Zn5S2Se2Te (space group R3m), -1.5% biaxial strain parallel to (10-10) by Stillinger-Weber (force field) => energy relative to the unstrained structure 4.689 meV atom⁻¹, avg. in-plane stress (+ = tension) -2.213 GPa
SnPb3STeSe2 (space group Pmm2), uniaxial strain ε = -1% along [100] by PET-OMat-S (machine-learned potential) => energy relative to the unstrained structure 0.370 meV atom⁻¹, uniaxial normal stress (compression negative) -0.400 GPa
GeSi5 (space group I-4m2), uniaxial strain ε = -2% along [110] by r²SCAN => energy relative to the unstrained structure 3.349 meV atom⁻¹, uniaxial normal stress (compression negative) -2.558 GPa
rhombohedral BaTiO3 (space group R3m), +1% biaxial strain parallel to (10-10) by r²SCAN => energy relative to the unstrained structure 1.356 meV atom⁻¹, avg. in-plane stress (+ = tension) 1.970 GPa
Cd2Ge2AsP3 (space group C2), -2% uniaxial strain along [100] by vdW-DF-cx => energy relative to the unstrained structure 1.954 meV atom⁻¹, uniaxial normal stress (compression negative) -1.336 GPa
W2MoS6 (space group Cm), +1.2% biaxial strain parallel to (001) by r²SCAN+D3(BJ) => energy relative to the unstrained structure 2.354 meV atom⁻¹, avg. in-plane stress (+ = tension) 1.702 GPa
zinc-blende CdSe (space group F-43m), +1% biaxial strain in the (110) plane by PBEsol => energy relative to the unstrained structure 1.145 meV atom⁻¹, avg. in-plane stress (+ = tension) 0.776 GPa
B3 AlP, under biaxial strain of +1% in the (110) plane, other dimensions fixed by WC => energy relative to the unstrained structure 2.653 meV atom⁻¹, avg. in-plane stress (+ = tension) 2.029 GPa
rock-salt CdS, uniaxial strain ε = -1% along [111] by r²SCAN => energy relative to the unstrained structure 0.737 meV atom⁻¹, uniaxial normal stress (compression negative) -0.957 GPa
L12 VPd3, +1.6% biaxial strain parallel to (111) by optB88-vdW (remark: not the ground state; doubtful) => energy relative to the unstrained structure 7.715 meV atom⁻¹
InAuNiSn (space group P3m1), under biaxial strain of +1.5% in the (11-20) plane, other dimensions fixed by r²SCAN+rVV10 (remark: doubtful) => energy relative to the unstrained structure 6.551 meV atom⁻¹
rock-salt ZnO, uniaxial strain ε = -1.5% along [001] by rigid-ion Morse (force field) => energy relative to the unstrained structure 1.792 meV atom⁻¹, uniaxial normal stress (compression negative) -4.381 GPa